Calculated properties

| compound | symmetry | case | theory | calculated bandgap [eV] |
|---|---|---|---|---|
| ordered In0.2Ga0.8P0.6As0.4 | R3m | +1.5% uniaxial strain along [11-20] | r2SCAN+rVV10 | 1.08 |
| BaCaSnBi | Pmmm | - | PBEsol+D3(BJ) | 0.00 |